[LAK] PbGe2F6 [C2/m, no. 12], neutral Pb self-interstitial, periodic cell with 36 atoms: calculated width of the largest electronic gap close to EF = 1.409 eV, calculated occupied-unoccupied gap = 0.816 eV
[HSE06] GeTe2 [I-42d], (110) surface, 10.3 Å film: calculated minimum vertical band gap = 0.996 eV
[LDA] wurtzite-stannite HgCu2SiS4, Hf substituting for Hg, substituted fraction x = 1/4: calculated width of the largest electronic gap close to EF = 0.464 eV, calculated occupied-unoccupied gap = 0.464 eV
[r²SCAN] Sn3Ge5 [Fmm2, no. 42], Sb substituting for Ge (site 2 of 3), substituted fraction x = 1/20: length of lattice vector a = 8.605 Å, b lattice parameter = 8.564 Å, lattice parameter c = 12.10 Å, avg. dopant–NN distance (4 neighbors) = 2.777 Å, relative change in volume per atom = 2.215 %